First-principles data

O substituting for As (site 1 of 2) in Ga2NAs in P3m1 (1 in 8) was studied in PBE, where its a-axis lattice constant equals 3.506 angstrom, its c equals 12.38 angstrom, its average bond length at the dopant site (4 nearest neighbors) equals 2.076 angstrom and its relative change in volume per atom equals -5.257 %.
Phosphorus incorporated on the selenium sublattice (P<sub>Se</sub>) (site 1 of 3) in HfSSe in P3m1 (1 of 12 replaced) was studied in PBE+D3(BJ), where its a-axis lattice constant equals 3.660 angstrom, its c equals 17.55 angstrom, its average bond length at the dopant site (3 nearest neighbors) equals 2.543 angstrom and its relative change in volume per atom equals -1.473 %.
indium in I4/mmm was studied in PBE (remark: doubtful: the k-mesh, or the interpolation on it, may be too coarse), where its a-axis lattice constant equals 3.471 angstrom, its c equals 4.559 angstrom and its average nearest-neighbor distance equals 3.350 angstrom. Experiment gives it a = 3.252, c = 4.946 Å (tetragonal, 299 K).
Within PBE, Cd<sub>3</sub>Sc in P6<sub>3</sub>/mmc is found to have an a-axis lattice constant of 6.397 angstrom and a c of 4.903 angstrom. Experimentally, Cd3Sc (P63/mmc) has a = 6.33 Å (Ni3Sn type).
Aluminum incorporated on the gallium sublattice (Al<sub>Ga</sub>) in GaB<sub>4</sub>N<sub>3</sub>P<sub>2</sub> in R3m (1 of 4 replaced) was studied in PBEsol, where its a-axis lattice constant equals 2.955 angstrom, its c equals 36.75 angstrom, its average bond length at the dopant site (3 nearest neighbors) equals 1.824 angstrom and its relative change in volume per atom equals -0.359 %.
Ga<sub>3</sub>InO<sub>6</sub> in Cm was studied in PBE, where its a-axis lattice constant equals 12.80 angstrom, its unit-cell parameter b equals 3.173 angstrom, its c equals 6.004 angstrom and its lattice angle β of the conventional cell equals 102.9 degrees.
Tin incorporated on the antimony sublattice (Sn<sub>Sb</sub>) in half-Heusler CoNbSb (1 of 8 replaced) was studied in PBEsol, where its a-axis lattice constant equals 5.898 angstrom, its average bond length at the dopant site (4 nearest neighbors) equals 2.592 angstrom and its relative change in volume per atom equals -0.036 %.
Within PBE, cesium lithium chromate in F-43m is found to have an a-axis lattice constant of 8.228 angstrom, a D<sub>calc</sub> of 3.051 g/cm³, an average nearest-neighbor distance of 1.944 angstrom and a closest atom–atom distance of 1.652 angstrom.
Within PBE, carbon incorporated on the nitrogen sublattice (C<sub>N</sub>) in AlGaNP in P3m1 (1 of 9 replaced) is found to have an a-axis lattice constant of 3.469 angstrom, a c of 5.923 angstrom, an average bond length at the dopant site (4 nearest neighbors) of 2.025 angstrom and a relative change in volume per atom of -0.144 %.
Phosphorus incorporated on the silicon sublattice (P<sub>Si</sub>) (site 3 of 3) in GeSi<sub>3</sub> in P-6m2 (with 16.7% phosphorus) was studied in r2SCAN, where its a-axis lattice constant equals 3.909 angstrom, its c equals 12.45 angstrom, its average bond length at the dopant site (4 nearest neighbors) equals 2.353 angstrom and its relative change in volume per atom equals -0.488 %.
Within PBE, AlTaTiC in P6<sub>3</sub>mc is found to have an a-axis lattice constant of 3.073 angstrom, a c of 13.86 angstrom, a D<sub>calc</sub> of 7.847 g/cm³, an average nearest-neighbor distance of 2.318 angstrom and a closest atom–atom distance of 2.113 angstrom.
Heusler Ni<sub>2</sub>MnSi was studied in PBEsol, where its a-axis lattice constant equals 5.621 angstrom.